Calculated properties

DD-PBE0 on HSE06 geometries run on HfO2 (space group Pca21), La on Hf's site next to interstitial H, charge +1, spin 1/2, about C1 symmetry, nucleus: O with 1 O at 2.07 Å and 4 Hf at 2.21 to 2.29 Å, 2.07 Å from the atom with the most spin (remark: a lower, rearranged state exists; the electron may be partly the host's own) finished: ¹⁷O hyperfine coupling (Axx + Ayy + Azz)/3 = -66.5 MHz, A_dip(¹⁷O) (A∥ = A_iso + 2A_dip) = -65.1 MHz, ¹⁷O quadrupolar coupling constant CQ = -6.26 MHz, atomic spin population (Voronoi partitioning) = 0.396 electrons
r2SCAN on HSE06 geometries run on monoclinic zirconium dioxide (space group P2_1/c, #14), substitutional Bi impurity at the Zr site, charge 0, spin 1/2, about C1 symmetry, nucleus: O with 3 Zr at 2.16 to 2.24 Å and 1 Bi at 2.27 Å, 2.27 Å from the atom with the most spin (remark: this charge is never the stable one; in a test radical the isotropic part was over 25% off the all-electron value) finished: ¹⁷O hyperfine coupling (Axx + Ayy + Azz)/3 = -58.7 MHz, A_dip(¹⁷O) (A∥ = A_iso + 2A_dip) = -22.1 MHz
r2SCAN on HSE06 geometries run on α-Al2O3 (space group R-3c), Cl on O's site next to F on O's site, charge +1, spin 1/2, about C1 symmetry, nucleus: O with 4 Al at 1.77 to 2.20 Å, 2.2 Å from the atom with the most spin (remark: this charge is never the stable one; in a test radical the isotropic part was over 25% off the all-electron value) finished: ¹⁷O hyperfine coupling (Axx + Ayy + Azz)/3 = -140 MHz, A_dip(¹⁷O) (A∥ = A_iso + 2A_dip) = -13.7 MHz
DFT-HSE06 run on HfZrO4 (space group Pc), Al on Zr's site next to C on O's site, polar orthorhombic phase, Hf and Zr in alternate (001) planes, charge 0, spin 1/2, on the O site with 1 Hf and 2 Zr at a mean 2.11 Å, about C1 symmetry, nucleus: O with 1 C at 1.48 Å, 1 Zr at 2.11 Å and 2 Hf at 2.21 to 2.84 Å, 1.48 Å from the atom with the most spin finished: ¹⁷O hyperfine coupling (Axx + Ayy + Azz)/3 = -5.14 MHz, A_dip(¹⁷O) (A∥ = A_iso + 2A_dip) = -10.6 MHz, ¹⁷O quadrupolar coupling constant CQ = -7.32 MHz, asymmetry of the EFG tensor = 0.60, atomic spin population (Voronoi partitioning) = 0.062 electrons, s-orbital spin population in the atom's PAW sphere = 0.001 electrons